Simulation summary

SnTiBiLiO₆ [R3, no. 146], under uniaxial strain of +2.25% in the [11-20] direction, other dimensions fixed | DFT-r2SCAN (remark: doubtful) | average electron effective mass 3.62 m_e
CLYC (cesium lithium yttrium chloride), [110] axis strained uniaxially by +1% | PET-MAD-S 1.6 (machine-learned potential) | strain energy per atom 0.271 meV per atom | uniaxial normal stress (compression negative) 0.306 GPa
TaSbO5 [Pmma] | DFT-r2SCAN | theoretical bandgap 0.66 eV
AlAuMn₂ [Pmmm, no. 47], +0.75% (001) biaxial strain | DFT-PBEsol | V/N 14.2 Å^3/atom
NaH2OCl [Cmcm], at 4.5 GPa | HSE06@PBE | theoretical direct gap Eg,dir 7.186 eV
CuC₂N₂Te₂, 2D sheet | AM05 | theoretical bandgap 0.00 eV
Ta2Nb3C5 [C2/m] | DFT-PBEsol | ΔHf -0.66 eV/atom
SnSiO4 [P2], +2% biaxial strain in the (001) plane | DFT-PBE | average electron effective mass 0.54 m_e
InScYN₃ [P3m1, no. 156] | PET-OMAD-S+D3(BJ) (machine-learned potential) | ΔHf -1.37 eV/atom
TaNiCa₃O₇ [I4mm, no. 107] | DFT-r2SCAN | magnetization M 0.08 μB/atom
Sn₂RbKO₃ [R-3m, no. 166] | DFT (LDA) | lowest zone-centre optic mode frequency (negative when imaginary) -95.34 1/cm
InScSe₂Te, 2D sheet | DFT-r2SCAN (remark: doubtful) | EA 4.73 eV
TiSnPb₂O₆ [R3m, no. 160], [0001] axis strained uniaxially by -1.6% | DFT-PBE | average electron effective mass 0.86 m_e
Al₂SeS [P-3m1, no. 164], lattice fixed to that of Ga₂SeS | PBE+D3(BJ) | theoretical bandgap 1.03 eV
Ru₂SrBaO₆ [Imm2, no. 44], [010] axis strained uniaxially by +1.5% | SevenNet-0 (machine-learned potential) | V/N 13.1 Å^3/atom
HoNi4In2Ge4 [I-42m] | DFT-PBE | ΔHf -0.34 eV/atom